With PBEsol, we obtain for wurtzite indium antimonide (remark: doubtful) a polycrystalline shear modulus in the Voigt-Reuss-Hill approximation of 18.89 GPa, a VRH-averaged elastic modulus E of 49.41 GPa, a C11 of 69.31 GPa, a C12 of 35.05 GPa, a C13 of 22.79 GPa and a C33 of 85.35 GPa. In experiments on InSb (F-43m), the shear modulus is 23 GPa (isotropic average). In experiments on InSb (zincblende, F-43m), the Young's modulus is 61.9 GPa (isotropic polycrystal average). Calculations on Al3PAs2 in C2221 with PET-OMat-S (machine-learned potential) yield a polycrystalline shear modulus in the Voigt-Reuss-Hill approximation of 41.60 GPa, a VRH-averaged elastic modulus E of 104.6 GPa, a max. Γ phonon freq. (computed cell) of 416.8 1/cm and a ΔE relative to the I4̄m2 configuration of -2.652 meV per atom. Calculations on B2 TiZn with r2SCAN yield a polycrystalline shear modulus in the Voigt-Reuss-Hill approximation of 55.07 GPa, a VRH-averaged elastic modulus E of 144.2 GPa, a C11 of 151.2 GPa, a C12 of 113.0 GPa, a C44 of 107.9 GPa and a ν (Hill average) of 0.309. With MACE-MPA-0 (machine-learned potential), we obtain for SiGe in P6₃/mmc, No. 194 a polycrystalline shear modulus in the Voigt-Reuss-Hill approximation of 21.51 GPa, a VRH-averaged elastic modulus E of 59.00 GPa, an energy difference ΔE with respect to the Imm2 phase of 337.5 meV per atom, a ν (Hill average) of 0.371, a v_L (polycrystal) of 4.809 km/s and a polycrystalline transverse sound velocity of 2.174 km/s.